DFT-HSE06 run on gallium nitride, complex formed by In on the Ga site and Fe on the Ga site (In_Ga–Fe_Ga), charge +1, spin 2, about Cs symmetry, nucleus: Ga with 4 N at 1.93 to 1.99 Å, 3.16 Å from the atom with the most spin, mean of 2 alike (remark: the isotropic part lacks core polarization) finished: isotropic hyperfine parameter a(⁶⁹Ga) = 15.0 MHz, b(⁶⁹Ga) (axial hf term, A∥ = a + 2b) = 0.84 MHz
TASK on r²SCAN geometries run on P-4m2 phase of InAlP₂ in which germanium substitutes for 12.5% of the aluminum atoms (1.4×10²¹ dopants per cm³), ordered alloy, periodic array of neutral dopants, at the undoped r2SCAN lattice, no spin-orbit coupling (remark: not checked against measurements) finished: theoretical average energy of the spin-majority Ge s gap state, referenced to the valence-band maximum = 1.87 eV, theoretical lower band edge of the majority-spin Ge s defect band within the gap, above EV = 1.67 eV, theoretical majority-spin Ge s gap-level top, E − E_VBM = 1.97 eV, majority-spin in-gap Ge s level occupation = 99 %, share on Ge of the majority-spin Ge s level in the gap = 29 %
DD-RSH-CAM run on ceria (CeO2) (space group Fm-3m), Rh on Ce's site finished: dNN(Rh–O) at q = -3 = 2.03 Å, displacement of Rh from the lattice site in charge state -3 = 1.36 Å
optB88-vdW//rev-vdW-DF2 run on Ni(CH3NC(CH3)NCH2)(Me-amd) adsorbed on Ni(111), Me-amd: N,N'-dimethylacetamidinate (remark: the same calculation in rev-vdW-DF2 missed its lab check) finished: formation energy relative to Ni(s), CH₄(g), NH₃(g) and H₂(g) = 7.19 eV
PBE0-D3(BJ)/SMD//B3LYP-D4 run on oxidation of the Ga–P bond in the GaP cluster model Ga(OH)₂(H₂O)-PH₂ by H₂O₂ in aqueous solution, no further explicit waters, etchant at 1 mol/L, multistep oxidation (remark: this method missed its lab check; includes the metal's uptake of water; the metal may hold too few waters) finished: relative free energy of the product complex (PC) at 25 °C, with the sum of the isolated reactants set to zero = -339.2 kJ/mol
DFT-r2SCAN run on C on Ga's site with added H near the interface of Al2O3 on GaN(0001), 5.9 Å into the GaN from interface 1, the Ga face, (0001), of GaN against Al2O3 (remark: one site in one model; the passivant doesn't stay bonded at the defect; not checked against measurements) finished: Eb(H) at constant q = +2 (vs. free H atom, Eb > 0 means bound) = 4.36 eV, Eb(H) at constant q = +1 (vs. free H atom, Eb > 0 means bound) = 2.51 eV, Eb vs. free H atom (EF = EV of GaN, positive when bound) = 4.12 eV, H binding energy Eb (free-atom reference, positive if bound, EF at GaN midgap) = 2.94 eV
DD-PBE0 on HSE06 geometries run on monoclinic zirconia (space group P2₁/c, No. 14), Rh on the Zr site (Rh_Zr), charge +1, spin 1, about C1 symmetry, nucleus: Zr with 7 O at 2.03 to 2.32 Å, 3.45 Å from the atom with the most spin finished: net spin within the atom's Voronoi cell = 0.001 electrons
rev-vdW-DF2 run on H substituting for one Ru atom in the first layer of the Ru(0001) surface, H sits at the side of the vacancy, whose formation is included finished: h_H above the clean-surface top atomic plane = 0.95 Å, off-site displacement of H = 1.98 Å, shortest d(H–Ru) = 1.81 Å, Bader net atomic charge Q(H) = -0.23 e, maximum host-atom displacement Δr_max = 0.06 Å
r²SCAN+rVV10 run on unfunctionalized (101̄0) face of ZnO in the wurtzite structure, C atom (in C4H10AlO; bonded to 3 H and Al) of the adsorbed product of the step AlMe2(OiPr) → AlMe(OiPr)* + Me*, coverage 0.75 per nm² (remark: the product may have lower forms) finished: min. C-H bond distance = 1.09 Å, longest C–H bond length = 1.10 Å, C–Al bond length = 1.95 Å, perpendicular height above the outermost heavy atom of the adsorbate-free substrate = 2.9 Å
r²SCAN+rVV10 run on fluorinated rutile SnO2(110), with 9.3 F per nm², reaction Sn* + 4 F* + 4 HBr(g) → Sn vacancy + SnBr4(g) + 4 HF(g) at a top Sn atom (originally bonded to 5 O and 1 F), 1.29 nm² cell (remark: this method missed its lab check on which materials etch; sensitive to the slab's thickness) finished: overall energy of reaction per atom etched = 3.80 eV
r²SCAN+rVV10 run on α-Al₂O₃(0001) hydroxylated to 15.3 bridging OH/nm², reaction O-H* + O-Al(OH)2* → (O)2Al(OH)* + H2O (condensation; following O-H* + AlMe3 → O-AlMe2* + CH4 and then O-AlMe2* + H2O → O-AlMe(OH)* + CH4 and then O-AlMe(OH)* + H2O → O-Al(OH)2* + CH4; the grafted Al is bonded to one O and one OH of the surface), 1.37 nm² cell (remark: not checked against measurements) finished: ΔE_rxn (to separated products) = 1.03 eV, ΔE (reaction, separated products, best site found) = 0.29 eV, ΔE_rxn to the adsorbed products, prior to product desorption = 0.37 eV, gaseous product desorption energy = 0.66 eV
r²SCAN ΔSCF on r²SCAN+rVV10 geometries run on surface-hydroxylated anatase TiO₂(001) (4.7 OH_t/nm²), F atom (bonded to Ti of the surface; one of 2 alike) of reacted F2 (split into 2 × F (on Ti)), coverage 0.78 per nm² (remark: its lab check passed, but had no case like this; the real surface's full reconstruction is left out; other products may be lower) finished: EB(F 1s) (adsorbate-free surface E_vac = 0, calibrated to one experimental line) = 689.65 eV